First-principles data

compound; method; remark; result
reaction cyclo[CH(SiCl2)CHCHCHCH]* → cyclo[CH(SiCl)CHCHCHCH]* + Cl* on Ni/Si-terminated NiSi(010) (axes b < a < c); rev-vdW-DF2; the saddle has no imaginary mode on a rigid slab; "Cl–Si distance in the transition state, breaking bond 2.64 Å; transition-state net Bader charge of the adsorbate -1.59 e; zero-point energy correction to the forward activation energy -0.02 eV"
*SiClI3 → *SiI3 + *Cl on the Co/Si-terminated CoSi(100) facet; rev-vdW-DF2; -; "Cl–Si distance in the transition state, breaking bond 4.91 Å; rigid-slab imaginary frequency at the first-order saddle point, given as a positive number 106 cm⁻¹; transition-state net Bader charge of the adsorbate -0.75 e; zero-point energy correction to the forward activation energy -0.01 eV"
surface reaction SiHCl3_ads → SiHCl2_ads + Cl_ads on single-crystal Rh(211); rev-vdW-DF2; "it probably has a faster way to split; the saddle is mainly another motion than the bond's breaking; further bonds break past the saddle"; "Cl–Si distance in the transition state, breaking bond 2.13 Å; rigid-slab imaginary frequency at the first-order saddle point, given as a positive number 107 cm⁻¹; transition-state net Bader charge of the adsorbate -0.07 e; zero-point energy correction to the forward activation energy -0.08 eV"
SiClI* ⟶ SiI* + Cl* at the Si-terminated (011) facet of PtSi (lattice constants b < a < c); rev-vdW-DF2; -; "Cl–Si distance in the transition state, breaking bond 2.81 Å; rigid-slab imaginary frequency at the first-order saddle point, given as a positive number 56 cm⁻¹; transition-state net Bader charge of the adsorbate -0.20 e; zero-point energy correction to the forward activation energy -0.01 eV"
SiCl3I_ads → SiCl2I_ads + Cl_ads on silicon-terminated NbSi2(10-12); rev-vdW-DF2; further bonds break past the saddle; "Cl–Si distance in the transition state, breaking bond 2.24 Å; rigid-slab imaginary frequency at the first-order saddle point, given as a positive number 67 cm⁻¹; transition-state net Bader charge of the adsorbate -0.57 e; zero-point energy correction to the forward activation energy -0.04 eV"
surface reaction SiCl2_ads → SiCl_ads + Cl_ads on single-crystal Mo(111); rev-vdW-DF2; further bonds break past the saddle; "Cl–Si distance in the transition state, breaking bond 2.75 Å; rigid-slab imaginary frequency at the first-order saddle point, given as a positive number 108 cm⁻¹; transition-state net Bader charge of the adsorbate -0.83 e; zero-point energy correction to the forward activation energy -0.01 eV"
SiCl3I_ads → SiCl2I_ads + Cl_ads on silicon-terminated TaSi2(10-12); rev-vdW-DF2; -; "Cl–Si distance in the transition state, breaking bond 2.17 Å; rigid-slab imaginary frequency at the first-order saddle point, given as a positive number 86 cm⁻¹; transition-state net Bader charge of the adsorbate -0.21 e; zero-point energy correction to the forward activation energy -0.02 eV"